DFT results

Mn<sub>2</sub>Al<sub>9</sub> (P2<sub>1</sub>/c, #14), interstitial Al diffusion, path: the easiest by r2SCAN on a learned potential's paths -> diffusion energy barrier 0.13 eV
SrTiO3, N migration by the vacancy mechanism, tetragonal, on O's site, paired with a vacancy of O, charge +1 by RPA+ on HSE06's orbitals (remark: The test that the top is a first-order saddle didn't settle; this method missed its lab check) -> E<sub>mig</sub> for diffusion in three dimensions 1.48 eV
hafnium orthosilicate, interstitial Mg diffusion, zircon-type, 2+ charge state by HSE06 hybrid DFT (remark: this method missed its lab check) -> barrier height for migration in the [0 0 1] direction 0.33 eV
indium(III) antimonide, interstitial In diffusion, ion charge: 3, path: the easiest by r2SCAN+rVV10 on a learned potential's paths -> diffusion energy barrier 0.65 eV
beryllia (P6<sub>3</sub>mc, #186), diffusion of the F<sub>O</sub>-v<sub>O</sub> complex, wurtzite, 3+ charge state by r2SCAN meta-GGA (remark: The guest and the vacancy have formal charges of one sign, so they may repel, and be kept together only by the definition) -> migration barrier in the (0 0 1) plane 2.23 eV, peak energy of the highest guest-atom jump 1.46 eV, upper bound to the energy barrier for migration in three dimensions 2.51 eV
germanium, interstitial H diffusion, 1- charge state by HSE06 hybrid DFT -> E<sub>mig</sub> for diffusion in three dimensions 0.64 eV
ZrO2, Ti migration by the vacancy mechanism, monoclinic, on Zr's site, paired with a vacancy of Zr, charge -4 by HSE06 hybrid DFT (remark: this method missed its lab check) -> barrier height for migration in the [0 0 1] direction 2.29 eV
lanthanum aluminum oxide (R-3c, #167), interstitial Mn diffusion, rhombohedral, 2+ charge state, unpaired electrons: 3 by r2SCAN meta-GGA -> barrier to long-range migration in three dimensions 2.48 eV
scandium(III) oxide, interstitial Cl diffusion, bixbyite, 1+ charge state by HSE06 hybrid DFT (remark: In earlier runs, with structures that HSE06 relaxed itself, its barrier was 2.03 eV, so r2SCAN's may not suit this or the later methods; this method missed its lab check) -> E<sub>mig</sub> for diffusion in three dimensions 2.18 eV
silicon carbide (P6<sub>3</sub>mc, #186), interstitial Fe diffusion, 4H, 2+ charge state by r2SCAN meta-GGA (remark: At the highest saddle the closed shell isn't the lowest electronic state; If the spin changes on the way, to 4 unpaired electrons, the barrier in r2SCAN could be as low as 2.48 eV; If the spin changes on the way, to 4 unpaired electrons, the barrier in HSE06 could be as low as 2.27 eV; If the spin changes on the way, to 2 unpaired electrons, the barrier in r2SCAN in the smaller cell could be as low as 2.63 eV) -> migration barrier in the (0 0 1) plane 3.13 eV, upper bound to the energy barrier for migration in three dimensions 3.68 eV
TaN (P-6m2), Pd migration by the vacancy mechanism, WC-type, on Ta's site, paired with a vacancy of Ta by r2SCAN meta-GGA -> migration barrier in the (0 0 1) plane 2.74 eV, peak energy of the highest guest-atom jump 2.16 eV, upper bound to the energy barrier for migration in three dimensions 4.00 eV
AlN (P63mc), Sn migration by the interstitial mechanism, wurtzite, charge 0 by r2SCAN meta-GGA (remark: r2SCAN's barrier changed by +0.33 eV from the smaller supercell to the larger, so it may not be converged in the cell's size) -> migration barrier in the (0 0 1) plane 1.25 eV, upper bound to the energy barrier for migration in three dimensions 1.66 eV
carbon (Fd-3m, #227), interstitial Ag diffusion, diamond-cubic, neutral charge state, unpaired electrons: 3 by r2SCAN meta-GGA (remark: If the spin changes on the way, to 1 unpaired electrons, the barrier in r2SCAN could be as low as 4.51 eV; If the spin changes on the way, to 1 unpaired electrons, the barrier in HSE06 could be as low as 4.36 eV) -> barrier to long-range migration in three dimensions 6.19 eV
ZnSe (F-43m), Cl migration by the vacancy mechanism, zinc-blende, on Se's site, paired with a vacancy of Se, charge +1 by HSE06 hybrid DFT -> barrier to long-range migration in three dimensions 2.29 eV
silicon dioxide, interstitial Zn diffusion, α-quartz, 2+ charge state by r2SCAN meta-GGA (remark: this method missed its lab check) -> barrier height for migration in the [0 0 1] direction 0.10 eV
titania, diffusion of the N<sub>O</sub>-v<sub>O</sub> complex, rutile, 1+ charge state by r2SCAN meta-GGA (remark: The test that the top is a first-order saddle didn't settle; this method missed its lab check) -> E<sub>mig</sub> for diffusion in three dimensions 1.37 eV